Task: estimate the GGA-PBEsol result for a neutral Se vacancy in MnSe in I-4m2 (32-atom cell, Se-rich).
Answer: defect formation energy 3.39 eV

Task: estimate the GGA-PBEsol result for the KBiSe2 (11-20) surface in R3m, #160 (d_slab = 4.2 Å).
Answer: electron affinity 2.51 eV

Task: estimate the r2SCAN meta-GGA result for a Fe atom occupying a Nb lattice site (Fe_Nb) (4-fold site) in Ba2Nb5O9 in P4/mmm, #123 (1 out of 10).
Answer: density of states within about 0.4 eV of the Fermi level 0.194 states/eV per atom, spin polarisation near the Fermi level 8.82 %, net spin moment of the cell 2.752 μB and largest spin moment on one atom 2.968 μB

Q: What does HISS give for the Ba2AuSe (1 0 0) surface in Cmcm, #63 (d_slab = 11.3 Å)?
A: The calculated band gap is 0.00 eV.

Task: estimate the HISS result for Mg3Y3Zn2Al in P-62m.
Answer: calculated band gap 0.00 eV

Q: What does HSE06 hybrid DFT give for the (110) surface of PtNi5 in P4/mmm (7.3 Å film) (remark: doubtful: the run may have ended in a false, metastable or unconverged electronic or spin state)?
A: The density of states within about 0.2 eV of the Fermi level is 0.206 states/eV per atom, the spin polarisation near the Fermi level is 6.09 % and the largest spin moment on one atom is 1.340 μB.

Q: What does optB88-vdW give for a Sn atom occupying a Nb lattice site (Sn_Nb) in barium aluminum niobate in Fm-3m, #225 (1 out of 4) (remark: doubtful)?
A: The net spin moment of the cell is 0.002 μB and the largest spin moment on one atom is 0.000 μB.

Q: What does DFT-LDA give for TaMoSe4 in C2/m (remark: doubtful: it includes the strain energy of another functional's geometry)?
A: The energy of formation is -0.73 eV per atom.

Q: What does DFT-LDA give for a Ba atom occupying a Mg lattice site (Ba_Mg) in magnesium dicarbide in P4_2/mnm, #136 (1 out of 8) (remark: doubtful: it includes the strain energy of another functional's geometry)?
A: The substitution energy is 0.83 eV.

Task: estimate the optB88-vdW result for the Pd4Cu3In2 (0 1 0) surface in C2/m, #12 (d_slab = 4.0 Å) (remark: doubtful: it includes the strain energy of another functional's geometry).
Answer: surface energy 1.43 J/m²

Q: What does PET-OMAD-S (machine-learned potential) give for the lithium metaantimonate (11-20) surface in R-3c, #167 (d_slab = 5.2 Å)?
A: The surface energy is 1.27 J/m².

Task: estimate the GGA-PBEsol result for a neutral Ga interstitial in TaZn2Ga4 in I4/mmm (28-atom cell).
Answer: density of states within about 0.4 eV of the Fermi level 0.360 states/eV per atom

Q: What does GGA-PBEsol give for the Ga3Al2P5 (1 0 0) surface in Imm2, #44 (d_slab = 7.7 Å)?
A: The ionization potential is 5.54 eV.

Task: estimate the vdW-DF3-opt1 result for a Na atom occupying a Te lattice site (Na_Te) in h-gallium monotelluride (1 out of 16) (remark: doubtful: it includes the strain energy of another functional's geometry).
Answer: substitution energy 1.24 eV

Task: estimate the r2SCAN meta-GGA result for the (11-20) surface of ScIn3GaN5 in R3m (5.2 Å film).
Answer: electron affinity 3.99 eV

Q: What does r2SCAN meta-GGA give for the Ru3B (1 1 0) surface in Cmcm, #63 (d_slab = 8.0 Å)?
A: The mean distance to the nearest neighbour is 2.096 Å, the distance between the film's outermost nuclei is 6.993 Å and the shortest distance between two atoms is 2.023 Å.

Task: estimate the GGA-PBEsol result for C substituting for N (next to 1 In, 2 Sc and 3 Y) in Y3Sc3In2N8 in P2/m (1 in 16).
Answer: substitution energy 3.86 eV

Q: What does HSE06 hybrid DFT give for V substituting for Ti in tetragonal PbTiO3 in P4mm (12.5% V)?
A: The lattice constant a is 3.801 Å, the lattice constant c is 4.720 Å, the mean distance from the doped site to its 5 nearest neighbours is 1.902 Å and the change in volume per atom is 0.478 %.

Task: estimate the HSE06 hybrid DFT result for a F atom occupying an O lattice site (F_O) (next to 2 Te) in rubidium tellurate in I4/mmm, #139 (1 out of 20) (remark: doubtful: the cell isn't fully relaxed).
Answer: substitution energy -0.71 eV

Q: What does DFT-LDA give for a neutral In-on-Al antisite in ZrZnInAl in Pmmm (32-atom cell, from the pure elements) (remark: doubtful: it includes the strain energy of another functional's geometry)?
A: The defect formation energy is 0.13 eV.

Q: What does MS1 give for the (010) surface of CsInBr3 in P-1 (15.0 Å film) (remark: doubtful: it includes the strain energy of another functional's geometry)?
A: The surface energy is 0.10 J/m².

Q: What does GGA-PBEsol give for Be6NiO8 in Fm-3m, #225?
A: The calculated band gap is 1.58 eV.

Q: What does r²SCAN+SOC give for Ba3Au2In7 in R-3m?
A: The density of states within about 0.4 eV of the Fermi level is 0.466 states/eV per atom.

Q: What does DFT-LDA give for the (010) surface of Ag2Cu7Al3 in Imm2 (16.6 Å film)?
A: The work function is 4.72 eV.

Q: What does HSE06 hybrid DFT give for rhombohedral barium cerium oxide?
A: The calculated band gap is 4.13 eV.
Experimentally, BaCeO3 (perovskite, Pnma) has a band gap of 3.2 eV.

Q: What does HSE06 hybrid DFT give for the (110) surface of TiPdSi in Pnma (6.4 Å film) (remark: doubtful: it includes the strain energy of another functional's geometry)?
A: The surface energy is 2.24 J/m².

Q: What does GGA-PBEsol give for the (11-20) surface of SrMg2H6 in P-31m (10.2 Å film) (remark: doubtful: the cells may differ in a second way, such as a distortion that only some of them made, so their differences needn't come from the stated change)?
A: The electron affinity is 2.53 eV.

Q: What does r²SCAN+rVV10 give for the caesium manganese bromide (10-10) surface in P6_3/mmc, #194 (d_slab = 6.5 Å) (remark: not the ground state)?
A: The net moment is 1.00 μB per atom.

Task: estimate the MACE-MPA-0 (machine-learned potential) result for a Hg atom occupying a Ga lattice site (Hg_Ga) (site 2 of 2) in In3Ga2As4Sb in R3m, #160 (1 out of 8).
Answer: substitution energy 0.71 eV

Q: What does GGA-PBEsol give for the (010) surface of Sc3GaAlN5 in Imm2 (6.6 Å film)?
A: The electron affinity is 3.28 eV.

Q: What does HISS give for a neutral Ga vacancy in MoCoGa in I4mm (27-atom cell) (remark: doubtful)?
A: The net spin moment of the cell is 16.69 μB.

Task: estimate the PBEsol+DMFT result for Nb substituting for Sn in Ruddlesden-Popper Ba2SnO4 in I4/mmm (1 in 5).
Answer: largest lasting moment of a d shell in the paramagnet 0.935 μB and largest instantaneous moment of a d shell 1.500 μB